First-principles data

At the HSE06 hybrid DFT level, lithium ruthenium oxide (LiRuO₃) (space group C2/m) (remark: doubtful: it includes the strain energy of another functional's geometry) shows a formation energy from the elements of -1.15 eV/atom.
At the r2SCAN meta-GGA level, Fe5O8 (space group C2/m) shows a formation energy from the elements of -1.46 eV/atom.
According to DFT (PBEsol), Ba6Mg5Ag (space group Cmmm) has a formation energy from the elements of -0.08 eV/atom.
According to DFT (PBEsol), Ga₂Al₅P₅As₂ (space group Cm) has a formation energy from the elements of -0.49 eV/atom.